Calculated properties

Q: What does rev-vdW-DF2 give for the reaction SiH3CH3* → SiH2CH3* + H* on Si-terminated MnP-type RhSi(011) (axes b < a < c) precovered with 8.8 CH3 per nm² (1.58 nm² surface supercell) (remark: this method missed its lab check on clean surfaces' barriers; the layer has a lower arrangement that the search missed; the barrier may be too high, as the path starts above the reactants' lowest state; counts from the reactant's rearranged layer; the top may be too high, as its layer is in a higher form than the reactant's; the search may have missed a lower arrangement of the layer; it binds differently on the clean surface)?
A: The ΔETS relative to the clean surface (gas-phase reference for both) is 1.43 eV.